Calculated properties

silicon carbide (space group #186), He interstitial at a 1SSF(3,1) on (0001), 4H polytype, Zhdanov stacking sequence running towards the silicon face, in the 0 charge state by HSE06 on r2SCAN geometries (VASP) (remark: not checked against measurements) => segregation energy at the most favorable site in or next to the fault (negative if bound) -0.007 eV
indium antimonide (space group #216), vacancy on the Sb sublattice at the (111) intrinsic SF, q = +1 by HSE06 on r2SCAN geometries (VASP) (remark: not checked against measurements; the reference site may not be converged; uncertain by about 0.005 eV from the potential step across the fault) => dopant segregation energy at the site closest to the fault plane, taken from the side of the polar fault with the lower dopant energy, negative values meaning segregation is favored -0.051 eV
rhodium (space group #225), Cu_Rh at the ISF on the (111) plane by PBEsol on r2SCAN geometries (remark: not checked against measurements) => segregation energy at the site closest to the fault plane (negative = bound) -0.136 eV
C in place of one N atom 2.4 Å below the N-terminated ε-TaN(10-11) surface by rev-vdW-DF2 (remark: this method missed its lab check on pure metals; reference state: run without spin, though it may be magnetic) => ΔE$_{seg}$ (this site minus the equivalent site at 4.8 Å depth) -0.11 eV
zinc oxide (space group #186), N solute atom at an O lattice site near the I1 SF on (0001), q = -1 by r2SCAN meta-GGA (remark: not checked against measurements) => dopant segregation energy at the site closest to the fault plane, taken from the side of the polar fault with the lower dopant energy, negative values meaning segregation is favored -0.013 eV
indium nitride (space group #186), substitutional Sb on the N site at the (10$\bar{1}$0) IDB*, q = 0 by PBEsol on r2SCAN geometries (remark: not checked against measurements) => segregation energy at the site closest to the fault plane (negative = bound) 0.104 eV, E$_{seg}$ at the most stable site near the fault, negative for binding -0.022 eV
Ru (space group P63/mmc), Ge on Ru's site at the I1 stacking fault on (0001) by r2SCAN meta-GGA (remark: not checked against measurements; the reference site may not be converged) => segregation energy at the site closest to the fault plane (negative = bound) -0.323 eV
InP (space group F-43m), interstitial He at the intrinsic stacking fault on (111), charge 0 by PBEsol on rescaled r2SCAN geometries (VASP) (remark: not checked against measurements) => segregation energy at the lowest-energy site in the fault (negative = bound) -0.167 eV
germanium (space group #227), Se substituting for Ge at an extrinsic stacking fault (ESF) on (111), q = 0 by r2SCAN (VASP) (remark: not checked against measurements; the reference site may not be converged) => segregation energy at the site closest to the fault plane (negative = bound) -0.170 eV, Δγ per 1% of sites (dilute random solution estimate) -12.5 mJ/m²
aluminum (space group #225), Ga_Al at the ISF on the (111) plane by RPBE on r2SCAN geometries (remark: not checked against measurements) => segregation energy at the site closest to the fault plane (negative = bound) -0.033 eV
one arsenic atom incorporated in delta-phase Ni$_2$Si at the silicon lattice site 0.6 Å below the (100) surface terminated by nickel, unit cell with b < a < c, As leaves the site during geometry optimization by rev-vdW-DF2 (remark: this method missed its lab check on pure metals) => ΔE$_{seg}$ (this site minus the equivalent site at 3.5 Å depth) -1.27 eV
B substituting for one Ti atom 2.8 Å beneath the Si/Ti-terminated (131) surface of C54 TiSi$_2$, shortest axis a, longest axis c, boron relaxes out of the lattice site by r2SCAN+rVV10 on rescaled rev-vdW-DF2 geometries (remark: the same calculation in rev-vdW-DF2 missed its lab check on pure metals; a host atom moved far off its site; metastable, as the impurity lies lower away from the site; reference state: metastable, as the impurity lies lower away from the site) => ΔE$_{seg}$ (this site minus the equivalent site at 4.6 Å depth) -0.66 eV